Simulation summary

We ran ωB97M-V/SMD//B3LYP-D4 with no outer waters on aqueous [Cu(C2H3O2)3]²⁻ (distorted T-shaped, singlet, ligand bound by 3 carboxyl O; ligand, in any protonation state: acetate) and found that its intrinsic atomic orbital (IAO) charge of the Cu atom is 0.67 e and its mean intrinsic atomic orbital charge per acetate ligand is -0.89 e.
When a vacant oxygen site near the boundary between (112̄0)-oriented ZnO and its amorphous Al₂O₃ overlayer (2.1 Å into the amorphous Al2O3 from interface 1, total charge 0, reaction: the O vacancy + H2 → 2 H on its cations) is calculated with r2SCAN (remark: one path at one site in one model; may include a change elsewhere in the stack; only H's modes are counted; not checked against measurements), the zero-point vibrational energy (ZPVE) correction to the forward barrier height, with H is -0.149 eV, the forward-barrier shift from zero-point motion with deuterium is -0.105 eV, the zero-point vibrational energy correction to the reverse activation barrier, ordinary hydrogen (¹H) is -0.166 eV, the zero-point energy correction to the reverse barrier for deuterium is -0.117 eV, the ΔZPE of reaction for H is 0.017 eV and the reaction ZPE change, products minus reactants, with D is 0.012 eV.
When an O atom (neighbours Ga at 1.91 Å (which has 3 O), Ga at 1.98 Å (5 O), Zn at 2.03 Å (4 O), In at 2.29 Å (6 O); 2.97 Å from the defect) at an O vacancy (charge 0; the missing O was bonded to 1 In, 1 Ga and 1 Zn; nearest metals Ga at 1.6 Å, In at 1.6 Å, Zn at 2.0 Å, In at 3.3 Å and Zn at 3.4 Å) in amorphous In-Ga-Zn-O (In:Ga:Zn = 2:1:2) (1 eV broadening applied, energy calibrant: measured ZnO peak) is calculated with r2SCAN with half a core hole (remark: not checked against measurements; a learned potential made the glass), the cross section at the 1st of 2 maxima in the O K-edge NEXAFS spectrum is 0.89 Mb and the absolute height of the 2nd of 2 peaks in the oxygen K-edge absorption spectrum is 1.06 Mb.
When interstitial O near the orthorhombic HfO₂(100)/amorphous SiO₂ interface (0.1 Å into the orthorhombic HfO2 from interface 1, bonded to 1 Hf + 1 O at charge +1, bonded to 1 Hf + 1 Si at charge -2) is calculated with r2SCAN (remark: one site in one model; the same calculation in HSE06 missed its lab check), the CTL (+1/0) relative to the o-HfO₂ VBM is 1.00 eV and the CTL (0/-2) relative to the o-HfO₂ VBM is 1.27 eV.
We ran r2SCAN-D4//ωB97X-D3(BJ) on gaseous Hf(SiCl3)(NMe2)3 (name: tris(dimethylamido)(trichlorosilyl)hafnium) (remark: not checked against measurements) and found that its vertical IE is 7.60 eV, its AIE (cation rearranges) is 7.14 eV, its AEA is 0.54 eV and its anion vertical electron detachment energy (VEDE) is 1.27 eV.
When intact adsorbed HNEtMe on Ru(0001) with one hcp-bound O atom per four top-layer Ru atoms (2×2 periodicity) (surface coverage 0.99 nm⁻²) is calculated with r2SCAN on r2SCAN+rVV10 geometries, the work function (WF) of the surface with the adsorbed species is 4.12 eV.
When an O atom (bonded to 1 Ga and 2 Zn at 1.84 to 1.86 Å) in a-Ga-Zn-O (cation ratio Ga:Zn = 1:2) (undefected host, quenched structure no. 6) is calculated with r2SCAN with semicore states (remark: such values missed their lab check; a learned potential made the glass), the C_Q (e²qQ/h) of ¹⁷O is 3.40 MHz.
We ran rev-vdW-DF2 on r2SCAN+rVV10 geometries on the reaction La-O + NH3 → La-NH2 + H-O of one molecule with one La-O bond in La₂Si₂O₇ (amorphous) (at one typical 2.68 Å bond of the attacked LaO7 unit, leaving-group O attached to 1 Si and 3 La, its other bonds at 88°, 102° and 105° to this one) (remark: the same calculation in r2SCAN+rVV10 missed its lab check on reaction energies; a learned potential made the glass; other bonds change too; the search is unsure in glasses with a metal; includes a lasting rearrangement of the glass) and found that its energy of reaction from the separated gas molecule and glass, negative when energetically favored is 1.42 eV.
When gaseous SiF2(OiPr) (name: difluoro(isopropoxo)silicon) is calculated with G0W0@ωB97X-D3(BJ)//ωB97X-D3(BJ) (remark: not checked against measurements), the ionisation energy of occupied level 1, counted from the highest, degenerate levels grouped is 9.5 eV, the ionisation energy of occupied level 2, counted from the highest, degenerate levels grouped is 11.7 eV, the ionisation energy of occupied level 3, counted from the highest, degenerate levels grouped is 12.1 eV, the ionisation energy of occupied level 4, counted from the highest, degenerate levels grouped is 12.3 eV, the ionisation energy of occupied level 5, counted from the highest, degenerate levels grouped is 13.4 eV and the ionisation energy of occupied level 6, counted from the highest, degenerate levels grouped is 13.9 eV.
When interstitial O₂ in amorphous Ga-Zn-O (Ga:Zn = 2:1) (at a void-edge site hosting molecular O₂ (S = 1) at q = 0, neither O coordinated to a metal, E_F = E_C, O₂ gas reference) is calculated with HSE06 (relaxed in HSE06) (remark: a learned potential made the glass; not checked against measurements, and a related check on crystals missed; without dispersion; one site in one model), the defect formation energy E^f[X^q] for q = 0 is 0.79 eV, the defect formation energy E^f[X^q] for q = -1 is -0.10 eV and the defect formation energy E^f[X^q] for q = -2 is -1.36 eV.
We ran r2SCAN+rVV10 on the band of the N-C stretch of CH2 bonded to C and N (mixed with the C-C stretch of CH3 bonded to C; 2 modes per cell) at the reacting site after the step O-H* + Hf(NEtMe)4 → O-Hf(NEtMe)3* + HNEtMe on amorphous SiO₂ with a surface OH density of 4.1 nm⁻² (simulation cell of 1.5 nm²) (remark: not checked against measurements; one small patch, and a learned potential made the glass; the product may have lower forms) and found that its infrared intensity I_⊥ (per cell, field perpendicular to the surface plane) is 11 km/mol.
We ran optB88-vdW//rev-vdW-DF2 on the reaction Ir(CH2CHCHCH2)(Cp)* → Ir(CH2CHCCH2)(Cp)* + H* on Ir(211) precovered with 7.7 O per nm² (1.82 nm² cell) (remark: the same calculation in rev-vdW-DF2 missed its lab check on clean surfaces' barriers; the barrier may be too high, as the path starts above the reactants' lowest state) and found that its forward activation barrier from the adsorbed reactant is 1.47 eV and its E_a,app (from the gas-phase reactant) is -0.89 eV.
When the copper–nitrogen complex (Cuᵢ–N_O) in alpha-Al₂O₃ in R3̄c, rhombohedral (charge +2, spin 1, about C1 symmetry, nucleus: Cu with 5 O at 1.93 to 2.01 Å, 1 N at 1.94 Å and 2 Al at 2.26 to 2.28 Å, part of the defect and with the most spin) is calculated with HSE06 (remark: transition-metal guests' couplings missed their lab check; the orbital term is left out, and may be large), the axial hyperfine parameter b of copper-63 (A∥ = a_iso + 2b) is -50.1 MHz.
We ran HSE06 on r2SCAN geometries on a Ga atom (bonded to 4 O; 3.07 Å from the defect) at an O vacancy holding one H (charge +1; as H on metal; the missing O was bonded to 3 Ga; nearest metals Ga at 2.0 Å, Ga at 2.0 Å, Ga at 2.2 Å, Ga at 3.1 Å and Ga at 3.3 Å) in amorphous Ga2O3 (remark: such values missed their lab check; a learned potential made the glass) and found that its ⁷¹Ga quadrupolar coupling constant C_Q is -19.9 MHz.
When the aqueous cleavage of the Si-N bond of Si(NH2)2(OH)-NHSiH3 (a cluster model of silicon nitride) by H3PO4 (6 further explicit waters, etchant at 1 mol/L, associative path) is calculated with r2SCAN-D4/SMD//B3LYP-D4 (remark: this method missed its lab check; the change with temperature is unreliable; probably overstates the barrier, as another protonated group would leave first; another path, with a much lower barrier, may be taken instead; ωB97M-V's Si-N barriers are far below those from measured etch rates), the log10 of the reaction rate per bond in 1/s from the Eyring equation at 80 °C with 1 M etchant is 6.2 and the log10 of the reaction rate per bond in 1/s from the Eyring equation at 160 °C with 1 M etchant is 7.6.
We ran r2SCAN+rVV10 on rev-vdW-DF2 geometries on an ordered monolayer of the phosphonic acid C6H7O3P (R-PO(OH)2 → RPO3H* + H*, R = phenyl, H* on a surface anion) on pristine (110) surface of rutile GeO₂ (remark: not checked against measurements; sensitive to the slab's thickness; a small difference, which magnifies errors; at one density or more, a proton has passed between the heads, so the equation gives their average form) and found that its grafting energy per additional molecule between grafting densities of 2.80 and 3.74 nm⁻² (negative = favourable) is -1.9 eV.